Task: estimate the r2SCAN+rVV10 result for selenium replacing sulfur (Se_S) (site 2 of 8) in ZrTi₂SnS₈ (zirconium titanium tin sulfide) (#156) (site fraction 1/24).
Answer: ΔE_sub 0.54 eV

Q: What does MACE-MPA-0 (machine-learned potential) give for SrMg₂Zn₂O₅ (strontium magnesium zinc oxide) (#12)?
A: The G_H is 37.37 GPa, the E_Hill is 99.13 GPa, the frequency of the highest optical mode at Γ in the computed cell is 555.2 cm^-1, the VRH Poisson's ratio is 0.326, the aggregate compressional wave velocity V_P is 5.447 km/s and the v_t (polycrystal) is 2.766 km/s.